According to r2SCAN+SOC, Sr2NiZn3Ga4 (space group C222) has a D(E) averaged from about 0.4 eV below to about 0.4 eV above EF of 0.446 states/eV per atom. At the PBEsol+D3(BJ) level, tetragonal Ca1 F4 Mg1 (space group I41md) shows a calculated Eg of 6.55 eV. According to MS1, monoclinic Al7 Co2 Fe2(010) surface (space group C2/m) (thickness t = 7.4 Å) (remark: doubtful) has a work function φ of 3.90 eV. At the SG4 level, monoclinic Ag1 Au4 Cu3 Sn4 (space group C2/m) (remark: doubtful: it includes the strain energy of another functional's geometry) shows an enthalpy of formation of -0.14 eV per atom. At the HLE17 level, cubic As1 Mn2 V1 (space group Fm-3m) shows a D(E) averaged from about 0.4 eV below to about 0.4 eV above EF of 0.354 states/eV per atom. According to GGA-PBEsol, the (110) surface of Co2NiB (space group I-4) (11.8 Å film) (remark: doubtful: the cells may differ in a second way, such as a distortion that only some of them made, so their differences needn't come from the stated change) has a work function φ of 5.12 eV. At the SevenNet-0 (machine-learned potential) level, Zn incorporated on the In sublattice (ZnIn) (site 1 of 4) in monoclinic Al3 As6 In4 Sb1 (space group Cm) (1/12 substitution) shows a ΔE_sub of -0.14 eV. According to SevenNet-l3i5+D3(BJ) (machine-learned potential), orthorhombic Ba1 O6 Pb1 Sn1 Ti1 (space group Pmmm) (remark: doubtful: the cell and its end members may not have kept one structure) has a mixing enthalpy with respect to P4/mmm Ba2TiSnO6 and P4/mmm Pb2TiSnO6 of 2.756 meV atom⁻¹. At the GGA-PBEsol level, monoclinic Al3 As1 B1 Ga2 Sb5 (space group Cm) shows a mixing enthalpy with respect to Cm Ga2Al3BAs6 and Cm Ga2Al3BSb6 of 9.618 meV atom⁻¹. At the r²SCAN level, monoclinic Ir7 Sb1 Si10 (space group Pm) (mid pair) shows a d_min(Sb–Sb) of 3.694 angstrom. According to GGA-PBEsol, Zn incorporated on the Mn sublattice (ZnMn) in cubic Al1 Fe2 Mn1 (space group Fm-3m) (1/8 substitution) (remark: not the ground state) has a D(E) averaged from about 0.4 eV below to about 0.4 eV above EF of 1.111 states/eV per atom and a largest local spin magnetic moment μ_spin of 2.151 Bohr magnetons. According to HSE, tetragonal Co2 Fe1 Rh1(100) surface (space group I-4m2) (thickness t = 7.2 Å) has a net magnetization of 2.02 Bohr magnetons per atom. According to optB88-vdW, D019 WIr3(0001) surface (thickness t = 6.6 Å) has a D(E) averaged from about 0.2 eV below to about 0.2 eV above EF of 0.683 states/eV per atom. At the HSE level, As substituting for O (next to 1 Ru) in layered perovskite Sr2RuO4 (space group I4/mmm) (1 in 20) (remark: doubtful: it includes the strain energy of another functional's geometry) shows a ΔE_sub of 6.01 eV. At the rev-vdW-DF2 level, monoclinic S1 Se1 Sn1 (space group Pc) shows an electron effective mass m* of 0.20 m_0. At the r2SCAN+SOC level, rhombohedral Au6 Bi5 In1 (space group R32) shows a volume of 25.2 Å³/atom. At the DFT-LDA level, a neutral Cd-site vacancy (VCd) (site 4 of 5) in monoclinic ordered Cd0.625Zn0.375Se (space group Cm) (32-atom simulation cell, with respect to the elemental phases) (remark: doubtful: it includes the strain energy of another functional's geometry) shows a formation enthalpy of 3.28 eV. At the r²SCAN level, orthorhombic Al8 Co3 Ru1 Ta2 Ti2 (space group Fmm2) shows an average distance from Ru to its 12 nearest neighbors of 2.628 angstrom. According to PET-OMat-S (machine-learned potential), ZrMoCr2C2 (space group P4mm) has a volume of 11.9 Å³/atom. According to r²SCAN, orthorhombic ordered LaSe0.5S1.5 (space group Imm2) has a volume of 27.2 Å³/atom. At the DFT-LDA level, tetragonal Ag8 Au1(110) surface (space group I4/mmm) (thickness t = 6.1 Å) shows a calculated Eg of 0.00 eV. According to r²SCAN, Y incorporated on the Sr sublattice (YSr) in cubic Ag4 Pd1 Sr1 (space group F-43m) (1/4 substitution) has a unit-cell parameter a of 7.849 angstrom, a mean dopant-site bond length (CN = 16) of 3.154 angstrom and a change in cell volume per atom of 0.200 %. According to r²SCAN, Mg3La3PdAu2 (space group P31m) has a unit-cell parameter a of 7.855 angstrom and a unit-cell parameter c of 4.217 angstrom. At the r2SCAN+rVV10 level, Pd substituting for Ni in Rh3NiZn4 (space group P4/mmm) (1 in 4) (remark: doubtful) shows a D(E) averaged from about 0.4 eV below to about 0.4 eV above EF of 0.516 states/eV per atom. At the r²SCAN level, monoclinic Mg1 Sc3 Sn1 Zr3 (space group Pm) shows an average distance from Zr to its 12 nearest neighbors of 3.181 angstrom and an average distance from Sc to its 12 nearest neighbors of 3.187 angstrom. At the SCAN level, Mo substituting for Hf in 1T-HfSe2 (space group P-3m1) (1 in 9) (remark: doubtful: it includes the strain energy of another functional's geometry) shows a ΔE_sub of 3.94 eV. At the GGA-PBEsol level, Ni incorporated on the Si sublattice (NiSi) in tetragonal silicon disulfide (space group I-42d) (1/8 substitution) shows a ΔE_sub of 3.05 eV. At the MS-PBEl level, orthorhombic Ag2 Cl1 F2(001) surface (space group Fddd) (thickness t = 9.5 Å) shows a D(E) averaged from about 0.2 eV below to about 0.2 eV above EF of 0.594 states/eV per atom. At the HSE level, Te incorporated on the S sublattice (TeS) in orthorhombic Ag1 Br1 Hg1 S1 (space group Pmma) (1/8 substitution) shows a calculated largest gap near EF of 2.174 eV and a calculated highest occupied to lowest unoccupied eigenvalue gap of 2.174 eV. According to r²SCAN, the (110) surface of CuZn3Ga (space group Cmcm) (8.1 Å film) has a mean nearest-neighbour (NN) spacing of 2.514 angstrom, a slab thickness between the outermost nuclei of 7.009 angstrom and a shortest interatomic distance of 2.479 angstrom. According to HSE, I incorporated on the Br sublattice (IBr) (4-fold site) in orthorhombic Br3 Cu2 Rb1 (space group Cmcm) (1/12 substitution) has a ΔE_sub of 0.33 eV. At the HSE level, a (100)-oriented film of cobalt distannide (thickness: approx. 13 Å) shows a D(E) averaged from about 0.2 eV below to about 0.2 eV above EF of 0.459 states/eV per atom.